formula  space group  system  method  remark  vertical transition energy for radiative electron capture, initial charge state +3 [eV]  vertical electron photoionization energy of the defect in charge state +2 [eV]
monoclinic HfO2  P21/c  interstitial Mo, net spin 1 μB at charge +3 and 2 μB at charge +2, in a metastable form at charge +2  DFT (r2SCAN)  a lower electronic state was found; such energies were too low in their lab check  0.88  3.52